Calculated properties

HSE06 predicts that monoclinic Ca2Ti2SnSiO10 (#5) has a shortest Sn–neighbor distance in the first coordination shell of 1.911 angstrom and a maximum distance from Sn to its first-shell neighbors of 1.922 angstrom.

r²SCAN+rVV10 gives monoclinic Sn2PtS3Se3 (#8) a shortest Sn–neighbor distance in the first coordination shell of 2.565 angstrom and a maximum distance from Sn to its first-shell neighbors of 2.693 angstrom.

HSE06 predicts that SnTaNbO6 (Cm) (+1% biaxial strain in the (001) plane, other dimensions held) (remark: doubtful: a control may not isolate what it is meant to, or may not be quite as described) has a shortest Sn–neighbor distance in the first coordination shell of 2.158 angstrom.